Computed values

6-atom Co cluster on α-cristobalite SiO2(101) at 4.9 Cl nm⁻²
functional: r2SCAN+rVV10
remark: this method missed its lab check; reactions weren't searched for, so a lower one may exist
ΔE (surface-bond-breaking vs lowest-energy intact configuration): -3.27 eV